{"compound": "TaN", "space_group": "#189", "system": "yttrium impurity atoms dissolved, chemical potentials bounded by the elemental phases or spontaneous vacancy formation, competing compounds not considered", "method": "PBEsol on r2SCAN geometries", "remark": "the same calculation in r2SCAN missed its lab check; may not be converged with the cell's size; this route is in doubt", "Q (V_Ta mechanism, equilibrium, Ta-rich, from the most stable site) [eV]": 6.93, "equilibrium activation energy for diffusion by the Ta vacancy mechanism, relative to its most stable site (N-rich limit) [eV]": 4.24}
{"compound": "Ta₂C", "space_group": "#164", "system": "lithium impurity atoms dissolved, chemical potentials bounded by the elemental phases or spontaneous vacancy formation, competing compounds not considered", "method": "optB86b-vdW on r2SCAN geometries", "remark": "the same calculation in r2SCAN missed its lab check", "Q (V_Ta mechanism, equilibrium, Ta-rich, from the most stable site) [eV]": 7.95, "equilibrium activation energy for diffusion by the Ta vacancy mechanism, relative to its most stable site (C-rich limit) [eV]": 6.96}
{"compound": "Ta₂N", "space_group": "#162", "system": "calcium impurity atoms dissolved, chemical potentials bounded by the elemental phases or spontaneous vacancy formation, competing compounds not considered", "method": "RPBE on r2SCAN geometries", "remark": "the same calculation in r2SCAN missed its lab check", "Q (V_Ta mechanism, equilibrium, Ta-rich, from the most stable site) [eV]": 5.70, "equilibrium activation energy for diffusion by the Ta vacancy mechanism, relative to its most stable site (N-rich limit) [eV]": 4.52}